First-principles data

HSE06//r2SCAN+rVV10 run on bromine-modified amorphous InGaZnO4 (bare starting surface, 6.0 substitutions/nm², each replacing one O with 2 Br), A = 1.16 nm² per surface cell (remark: a rebuilt layer, which a real surface needn't reach; one patch of a glass that a learned potential made) finished: valence band edge of the top half of the slab, referenced to the vacuum level = -8.04 eV, conduction band edge of the slab's upper half on the absolute (vacuum) scale = -4.18 eV
r2SCAN+rVV10 run on initially bare bixbyite In2O3(111), after adsorbing 5.1 HBr per nm², 1.78 nm² cell (remark: a rebuilt layer, which a real surface needn't reach) finished: valence band edge of the top half of the slab, referenced to the vacuum level = -7.19 eV, conduction band edge of the slab's upper half on the absolute (vacuum) scale = -4.83 eV
HSE06//r2SCAN+rVV10 run on restructured bare (001) surface of monoclinic HfO2 following uptake of 5.7 HCl per nm², A = 1.05 nm² per surface cell (remark: a rebuilt layer, which a real surface needn't reach) finished: valence band edge of the top half of the slab, referenced to the vacuum level = -8.21 eV, conduction band edge of the slab's upper half on the absolute (vacuum) scale = -2.83 eV
HSE06//r2SCAN+rVV10 run on initially clean α-Al2O3(0001) surface after adsorption of 10.2 HBr molecules per nm², A = 1.37 nm² per surface cell (remark: a rebuilt layer, which a real surface needn't reach) finished: valence band edge of the top half of the slab, referenced to the vacuum level = -7.87 eV, conduction band edge of the slab's upper half on the absolute (vacuum) scale = -2.86 eV